| Formula | Space group | System | Theory | Remark | Result |
|---|---|---|---|---|---|
| In4Sb3Se | I-42m, No. 121 | bismuth at the antimony position (Bi_Sb) (site 2 of 2), site fraction 1/12 | MS-PBEl | - | electronic density of states near the Fermi level (within about 0.4 eV) 0.288 states/eV per atom |
| MgPtPdAl | F-43m, No. 216 | (110)-oriented surface, 17.4 Å thick film | HISS | - | calculated band gap E_g 0.00 eV |
| La4Pd2Ag5 | P2/m, No. 10 | (001)-oriented surface, 8.9 Å thick film | DFT-PBEsol | - | surface energy γ 1.14 J/m^2 |
| Ti6WIr5 | Cmmm, No. 65 | (010)-oriented surface, 6.4 Å thick film | SOGGA | - | calculated band gap E_g 0.00 eV |
| Ag4CdGe2S7 | Cc, No. 9 | palladium at the silver position (Pd_Ag) (site 4 of 4), site fraction 1/8 | DFT-r2SCAN | - | energy of substitution 0.68 eV |
| ordered In0.5Ga0.5N | Cm, No. 8 | arsenic at the nitrogen position (As_N) (site 8 of 8), site fraction 1/16 | DFT-r2SCAN | - | energy of substitution 1.86 eV |
| Y2Au3Al4Sn | C222, No. 21 | - | DFT-PBEsol | doubtful: it relaxed to a cell whose proportions differ from the given one's by over 8% | electronic density of states near the Fermi level (within about 0.4 eV) 0.316 states/eV per atom |
| Zr5Te4 | I4/m | Cd substituting for Zr (12-fold site), 1 in 15 | DFT-r2SCAN | - | energy of substitution 1.08 eV |
| 2H-BaNiO3 | P63/mmc | Ta substituting for Ni, 1 in 6 | DFT-r2SCAN | - | lattice parameter a 5.705 Å; lattice parameter c 4.856 Å; ⟨d_NN⟩ (dopant site, 6-fold coordination) 1.989 Å; relative change in volume per atom 3.629 % |
| Ti2Rh3Cu | - | film with its surfaces parallel to the (10-10) planes, approximately 7 Å thick, {211} in cubic notation, with silver replacing the outermost copper | DFT-r2SCAN | - | electronic density of states near the Fermi level (within about 0.2 eV) 0.758 states/eV per atom |
| Rb2TiBr4I2 | C2/m, No. 12 | (010)-oriented surface, 11.2 Å thick film | DFT-r2SCAN | - | surface energy γ 0.09 J/m^2 |
| FePt6Pd | P4/mmm, No. 123 | neutral palladium antisite on the iron site (Pd_Fe), 32-atom host supercell | DFT-r2SCAN | - | electronic density of states near the Fermi level (within about 0.4 eV) 1.011 states/eV per atom; spin polarisation in the vicinity of the Fermi level -8.54 %; net spin magnetic moment per cell 17.4 μ_B; largest on-site spin moment 3.512 μ_B |